formula	space group	system	theory	result
Nb2TaHfN4	P4mm, No. 99	-	M06-SX	density of states within about 0.2 eV of the Fermi level 0.287 states/eV per atom
HfNbO4	I-4m2	-	hybrid DFT (HSE06)	density of states within about 0.2 eV of the Fermi level 0.414 states/eV per atom
Mg2ScZn6	P6/mmm	on the lattice of Mg2TiZn6	DFT (LDA)	density of states within about 0.2 eV of the Fermi level 0.447 states/eV per atom
ferric selenide	R-3c, No. 167	-	DFT (LDA)	density of states within about 0.2 eV of the Fermi level 0.732 states/eV per atom
Tl2PBi	I-42d	-	PBEsol+D3	density of states within about 0.2 eV of the Fermi level 0.141 states/eV per atom
PbCdSe2	P4/mmm, No. 123	-	DFT (LDA)	density of states within about 0.2 eV of the Fermi level 0.188 states/eV per atom; mean Fermi velocity 6.112 10⁵ m/s
Pd2TiMg	Fm-3m, No. 225	with the lattice vectors of MgHfPd2	DFT-PBEsol	density of states within about 0.2 eV of the Fermi level 0.907 states/eV per atom; mean Fermi velocity 3.655 10⁵ m/s; Drude plasma energy (mean over directions) 4.551 eV; resistivity times mean free path, ρλ (mean over directions) 9.213 10⁻¹⁶ Ω m²
Al3CuLa	I4mm, No. 107	with the lattice vectors of LaAuAl3	SOGGA	density of states within about 0.2 eV of the Fermi level 0.287 states/eV per atom; Drude plasma energy (mean over directions) 4.167 eV; Drude plasma energy (in the basal plane) 4.411 eV; Drude plasma energy (along c) 3.628 eV; resistivity times mean free path, ρλ (mean over directions) 20.62 10⁻¹⁶ Ω m²; resistivity times mean free path, ρλ (in the basal plane) 18.93 10⁻¹⁶ Ω m²
MoRu4Co	R3	-	vdW-DF2	density of states within about 0.2 eV of the Fermi level 1.233 states/eV per atom
LuCoC2	Amm2	+2.25% shear strain between [001] and [010]	DFT-PBEsol	density of states within about 0.2 eV of the Fermi level 0.398 states/eV per atom; energy relative to the unstrained cell 2.618 meV/atom; shear stress 3.386 GPa
Cu3Pt2Sr	P6/mmm, No. 191	with the lattice vectors of SrPt2Au3	BEEF-vdW	density of states within about 0.2 eV of the Fermi level 0.403 states/eV per atom
NiIr5	P4/mmm, No. 123	-	PBEsol+SOC	density of states within about 0.2 eV of the Fermi level 1.066 states/eV per atom